DFT-LDA predicts that the (101) surface of In2 Zn1 (I4/mcm, no. 140) (4.3 Å film) has a density of states within about 0.2 eV of the Fermi level of 0.610 states/eV per atom. RPBE predicts that a (10-10) film of TiS (about 8 Å thick) has a density of states within about 0.2 eV of the Fermi level of 1.179 states/eV per atom. Experimentally, S2 Ti1 (P-3m1) has a = 3.407, c = 5.689 Å and a density of 3.28 g/cm³. PBE+D3(BJ) predicts that S2 Ti1 (P-3m1, no. 164) has a lattice constant a of 3.357 Å, a lattice constant c of 5.512 Å, a density of 3.458 g/cm³, a mean distance to the nearest neighbour of 2.408 Å and a mean spacing of the layers of 5.512 Å. DFT (PBE) predicts that the (100) surface of Pd2 Se3 Te1 (P2_1, no. 4) (12.1 Å film) has a mean distance to the nearest neighbour of 2.447 Å, a distance between the film's outermost nuclei of 11.20 Å and a shortest distance between two atoms of 2.397 Å. When ZnGeP2 (I-42d) is measured, the formation enthalpy is -96.7 kJ/mol, or -0.251 eV/atom. DFT-LDA gives chalcopyrite ZnGeP2 (I-42d, no. 122) a formation energy of -0.23 eV/atom. DFT (PBE) predicts that the (110) surface of SnSiO4 (C2221) (5.3 Å film) has an electron affinity of 5.57 eV. MS2 predicts that Ag1 Al1 Te2 (Fdd2, no. 43) has a hole mass (harmonic mean over directions) of 0.322 m_e. DFT (PBEsol) gives Si6 V1 W2 (C2/m, no. 12) a shortest distance between two atoms of 2.516 Å. As measured, undoped Si3N4 (amorphous) has a band gap of 5.0 eV (approximate value). GLLB-SC predicts that Si-site Hf in willemite-II Si3N4 (I-43d, no. 220) (1 in 12) has a calculated widest gap near the Fermi level of 5.972 eV and a calculated gap between filled and empty levels of 5.972 eV. DFT (PBE) predicts that the (010) surface of Mo1 W2 (Fmmm, no. 69) (11.3 Å film) has a calculated band gap of 0.00 eV. DFT (PBE) gives Co3 Mn2 Ni3 (P-4m2, no. 115) a formation energy of -0.01 eV/atom. DFT (r2SCAN) gives the (001) surface of rocksalt ThSb (18.9 Å film) a density of states within about 0.2 eV of the Fermi level of 0.751 states/eV per atom. PET-OMat-S (machine-learned potential) gives Mo1 N2 W1 (Pmm2, no. 25) a shear modulus (Hill average) of 133.5 GPa and a Young's modulus (Hill average) of 355.6 GPa. HSEsol gives the (11-20) surface of pilsenite (Bi4Te3) (R-3m, no. 166) (8.9 Å film) a calculated band gap of 0.31 eV. MEAM (force field) gives Co3 Pd1 (Imm2, no. 44) a volume of 12.4 Å³/atom. DFT (PBE) predicts that the (110) surface of Ge1 O4 Si1 (I4_1md, no. 109) (4.3 Å film) (remark: doubtful: it includes the strain energy of another functional's geometry) has a surface energy of 0.76 J/m2. DFT (PBEsol) predicts that the (010) surface of orthorhombic PdGe (5.4 Å film) has a work function of 4.50 eV. In experiments on bulk BaSe (NaCl type, Fm-3m), the smallest direct gap is 3.66 eV (single crystal, 2 K, direct gap at X point). HSE06@PBE gives the (001) surface of NaCl-type BaSe (16.4 Å film) a calculated smallest direct gap of 2.685 eV. As measured, SiC (cubic, beta, F-43m) has a formation enthalpy of -65.3 kJ/mol (298.15 K). r2SCAN+rVV10 predicts that 2H-SiC (P6_3mc, no. 186) (remark: doubtful: it includes the strain energy of another functional's geometry) has a formation energy of -0.36 eV/atom. PBEsol+D3 predicts that the (11-20) surface of Cd2 S1 Se1 (P3m1, no. 156) (8.4 Å film) has an electron affinity of 4.14 eV. PET-OMat-S (machine-learned potential) gives B3 Li1 Mg4 N6 (Im-3m, no. 229) a volume of 10.6 Å³/atom. DFT (PBEsol) gives the (001) surface of rutile VO2 (5.6 Å film) a surface energy of 1.25 J/m2. r2SCAN+D3(BJ) predicts that the (001) surface of rocksalt NaF (Fm-3m, no. 225) (9.0 Å film) has an ionization energy of 7.21 eV. PBE+D3(BJ) gives S4 Sn3 Te2 (P3m1, no. 156) a volume of 24.9 Å³/atom.